Task: estimate the PBEsol+D3(BJ) result for a (110)-oriented film of mercury telluride (HgTe) (about 7 Å thick).
Answer: electron affinity 4.29 eV

Measurements on BaO (Fm-3m) find an electron affinity of 1 eV.
Q: What does DFT (LDA) give for rock-salt barium oxide (001) (space group Fm$\bar{3}$m, #225) (5.5 Å film)?
A: The electron affinity is 1.32 eV.

Task: estimate the DFT (r2SCAN) result for monoclinic ordered PbS$_{0.5}$Se$_{0.5}$ (space group C2/m, #12).
Answer: unit-cell parameter a 14.26 Å, cell parameter along the b axis 4.296 Å, lattice constant c 7.439 Å and ∠(a, c) of the conventional cell 99.99 degrees

Q: What does DFT-PBEsol give for an Al$_{Si}$ center in monoclinic GeSi$_2$O$_6$ (space group C2, #5) (1 in 8)?
A: The total spin magnetic moment of the cell is 1 μB and the maximum local spin moment is 0.116 μB.

Task: estimate the DFT-PBEsol result for rhombohedral Bi (space group R-3m) (remark: doubtful).
Answer: density of states N(E) averaged over approximately E$_F$ ± 0.2 eV 0.062 states/eV per atom

Task: estimate the DFT (r2SCAN) result for a freestanding sheet of Nb$_2$PdS$_6$.
Answer: unit-cell parameter a 3.290 Å, cell parameter along the b axis 18.24 Å and out-of-plane distance between the outermost atoms 3.631 Å

Task: estimate the DFT-PBE result for a (001)-oriented film of niobium monocarbide (NbC) (about 11 Å thick).
Answer: unit-cell parameter a 3.165 Å, average nearest-neighbour interatomic distance 2.185 Å and out-of-plane distance between the outermost atoms 9.069 Å

Experiment gives bulk PdSeS (PdS2 type) a band gap of 0.65 eV.
Task: estimate the DFT-PBEsol result for monoclinic PdSeS (001) (space group P2$_1$/c, #14) (11.3 Å film).
Answer: computed electronic band gap 0.00 eV

Task: estimate the DFT-PBE result for a V$_{In}$ (q = 0) center (site 2 of 2) in orthorhombic InScYN$_3$ (space group Pmmm, #47) (24-atom cell, from the pure elements).
Answer: defect formation enthalpy ΔH$_f$ 4.98 eV

Q: What does SevenNet-l3i5 (machine-learned potential) give for tetragonal GeSn$_2$N$_4$ (space group I$\bar{4}$2d, #122)?
A: The formation enthalpy is 0.20 eV per atom.

Q: What does DFT (LDA) give for cubic ZnMn$_3$S$_4$ (space group Pm$\bar{3}$m, #221) (remark: doubtful)?
A: The total magnetic moment per atom is 1.43 μB/atom.

Q: What does DFT-PBE give for a Ga$_{P}$ (q = 0) center in rhombohedral ordered Ga$_{0.5}$Al$_{0.5}$P$_{0.5}$Sb$_{0.5}$ (space group R3m, #160) (28-atom cell)?
A: The average outward breathing displacement of the defect's nearest neighbours is 0.043 Å and the max. displacement of host atoms is 0.109 Å.

Task: estimate the DFT-PBEsol result for a (110)-oriented film of indium arsenide (InAs) (about 11 Å thick, with P for the outermost As).
Answer: computed electronic band gap 0.65 eV

Q: What does DFT-PBEsol give for a V$_{Se}$ (q = 0) center (next to 3 Hf, 3 Se and 1 Zr) in rhombohedral ordered Hf$_{0.5}$Zr$_{0.5}$Se$_2$ (space group R$\bar{3}$m, #166) (24-atom cell)?
A: The density of states N(E) averaged over approximately E$_F$ ± 0.4 eV is 0.343 states/eV per atom.

Task: estimate the DFT-PBEsol result for the (110) surface of δ′-Ti2N (space group I41/amd) (4.4 Å film).
Answer: density of states N(E) averaged over approximately E$_F$ ± 0.2 eV 1.248 states/eV per atom

Task: estimate the hybrid DFT (HSE06) result for BaPbTi2O6 (space group Imm2).
Answer: computed largest eigenvalue gap in the neighborhood of the Fermi level 3.779 eV and computed energy gap between occupied and unoccupied states 3.779 eV